First-principles data

## ZrCuSi₂ (space group P4/nmm, No. 129), (100)-oriented surface, 3.7 Å slab
DFT (r2SCAN) results
vacuum work function: 4.64 eV

## Mn₃Co (space group I4/mmm, No. 139), (100)-oriented surface, 8.7 Å slab
DFT-PBEsol results
remark: doubtful
vacuum work function: 4.64 eV

## WMo₆ (space group I4/mmm, No. 139), (101)-oriented surface, 9.3 Å slab
DFT-PBEsol results
vacuum work function: 3.91 eV

## Mo₂CoNi₂Si₄ (space group P3̄m1, No. 164), (101̄0)-oriented surface, 6.5 Å slab
hybrid DFT (HSE06) results
vacuum work function: 4.74 eV

## Mn₂As (space group F4̄3m, No. 216), (110)-oriented surface, 3.9 Å slab
hybrid DFT (HSE06) results
remark: doubtful
vacuum work function: 3.86 eV

## LaAuN (space group P4/nmm, No. 129), (100)-oriented surface, 5.5 Å slab
DFT-PBEsol results
vacuum work function: 3.05 eV

## Sc4Pt3Ga (space group R-3m), (11-20) surface, 4.6 Å film
DFT-PBEsol results
vacuum work function: 3.61 eV

## NiPt (space group I4₁/amd, No. 141), (001)-oriented surface, 9.5 Å slab
DFT (LDA) results
vacuum work function: 5.77 eV

## MnFe3Co, (010) film, about 8 Å thick (on the ordered crystal's own axes), with Pd for the outermost Mn
HISS results
remark: doubtful
vacuum work function: 4.44 eV

## NbSn2S6 (space group P-31m), sheet, 3 layers
mBEEF results
remark: doubtful: the cells may differ in a second way, such as a distortion that only some of them made, so their differences needn't come from the stated change
vacuum work function: 6.25 eV

## TiCo₂Al₂ (space group I4mm, No. 107), (100)-oriented surface, 11.2 Å slab
SOGGA results
vacuum work function: 3.89 eV

## Y3Se2 (space group R-3c), (10-10) surface, 7.9 Å film
DFT-PBEsol results
vacuum work function: 3.13 eV

## Sc₃As₂S (space group P3̄m1, No. 164), (101̄0)-oriented surface, 13.1 Å slab
r2SCAN+D3(BJ) results
vacuum work function: 3.93 eV

## Ti₆Bi₂P (space group P6̄2m, No. 189), (101̄0)-oriented surface, 12.5 Å slab
hybrid DFT (HSE06) results
vacuum work function: 3.97 eV

## PdAu3In (space group Cmcm), (010) surface, 10.7 Å film
DFT-PBEsol results
vacuum work function: 5.00 eV

## Hf₂Zr₂TiN₅ (space group I4mm, No. 107), (110)-oriented surface, 9.0 Å slab
DFT (r2SCAN) results
vacuum work function: 2.02 eV

## UMoC2 (space group Pnma), (100) surface, 11.2 Å film
hybrid DFT (HSE06) results
vacuum work function: 3.81 eV

## ZrTe (space group P4/nmm, No. 129), ultrathin sheet, number of layers: 1
vdW-DF3-opt2 results
vacuum work function: 3.80 eV

## ScPdSi, (11-20) film, about 11 Å thick (on the ordered crystal's own axes), with Ag for the outermost Pd
hybrid DFT (HSE06) results
vacuum work function: 4.40 eV

## CuAl₄ (space group R3̄m, No. 166), (0001)-oriented surface, 11.1 Å slab
DFT (LDA) results
vacuum work function: 3.89 eV

## Ni₃B (space group I4̄, No. 82), (110)-oriented surface, 11.8 Å slab
DFT (r2SCAN) results
vacuum work function: 4.99 eV

## MgYScAl (space group F-43m), (110) surface, 7.5 Å film
vdW-DF3-opt2 results
vacuum work function: 4.02 eV

## PtAl₃ (space group Pnma, No. 62), (110)-oriented surface, 7.6 Å slab
v2-sregTM results
vacuum work function: 4.26 eV

## Sc₂CoAl₄Ge₂ (space group I4/mmm, No. 139), (100)-oriented surface, 6.0 Å slab
DFT (r2SCAN) results
vacuum work function: 4.35 eV